{"compound": "BaDyCuTe3", "space_group": "Cmcm", "system": "interstitial H", "method": "r²SCAN+rVV10, against HSE06's band edges", "remark": "4f levels left out", "donor ionisation energy (E_C − E_D) [eV]": 0.55, "acceptor ionization energy [eV]": 0.62, "depth ΔE of the deepest defect level from the closer of E_c and E_v [eV]": 0.55}